formula, space group, case, method, remark, result
TMSCl adsorbed on the clean Ti(0001) surface, -, "molecular adsorption, coverage 0.84 nm⁻²", r2SCAN+rVV10, "the slab's magnetism is unchecked; the slab's magnetism is probably much exaggerated; at best metastable, as a reacted form is lower in r2SCAN+rVV10", shortest Cl_ads–Ti_surf bond distance 2.72 Å; largest change in Si-Cl bond length on adsorption 0.106 Å; largest change in Si-C bond length on adsorption -0.011 Å
TaSi2 (tantalum disilicide), "P6222, #180", "tungsten diffusion by exchange with a vacancy, replacing tantalum, with a tantalum-site vacancy as its partner", optB86b-vdW on r2SCAN geometries, not checked against measurements, binding energy of the solute–vacancy pair (positive values mean binding) 0.19 eV
bimolecular oxidative-addition reaction between Co(CH2CHCH2)(CO)2(g) and SiH2Cl2(g) producing Co(CH2CHCH2)(SiH2Cl)Cl(CO)2(g), -, -, ωB97X-D3(BJ), "a species has a lower, rearranged form", Hirshfeld charge of the cobalt atom in the product -0.01 e
potassium–hafnium neutral-atom pair in isolation, -, "lowest electronic state found, relative to the separated-atom limit", scalar-relativistic CCSD(T), "not checked against measurements; lacks spin-orbit coupling, which matters here", interaction energy at a separation of 1 Å 144.3 eV; interaction energy at a separation of 1.1 Å 95.62 eV; interaction energy at a separation of 1.2 Å 64.90 eV; interaction energy at a separation of 1.3 Å 44.82 eV; interaction energy at a separation of 1.4 Å 31.36 eV; interaction energy at a separation of 1.5 Å 21.95 eV